First-principles data

Calculations on AuCu3-type YIn3 with DFT (LDA) yield a density of states within about 0.2 eV of the Fermi level of 0.435 states/eV per atom and a mean Fermi velocity of 7.232 10⁵ m/s.
With DFT (r2SCAN), we obtain for a sheet of NiBi2Te4 a mean distance to the nearest neighbour of 2.897 Å, a height between the outermost atoms of 10.87 Å, a lattice constant a of 4.156 Å and a mean distance from the Ni site to its 6 nearest neighbours of 2.731 Å.